Calculations on the product complex of the vapor-phase ligand redistribution AlH₂F + SiH₄ → AlH₃ + SiH₃F (spin multiplicity 1) with ωB97X-D3(BJ) yield a Si-F internuclear distance for the bond formed in going from reactants to products of 1.66 Å and a MBO of the Si–F bond that forms in the reaction of 0.83.